Computed values

Crystal, Space group, Case, Functional, Result
V4GeTe8, F-43m, -, SevenNet-l3i5 (machine-learned potential), longitudinal sound speed in the polycrystalline material 3.239 km s⁻¹; transverse acoustic velocity v_T in polycrystalline form 1.580 km s⁻¹; elastic Debye temperature θ_D 176.2 K
monoclinic GaAlS₂Se, Cm, -1.2% strain applied along the [010] axis, evGW@r2SCAN, calculated energy band gap 3.81 eV